First-principles data

Mg15Si (P-6m2, No. 187), neutral Mg vacancy (V_Mg) (site 2 of 5), 48-atom cell, Si-rich; PBEsol; formation enthalpy 0.81 eV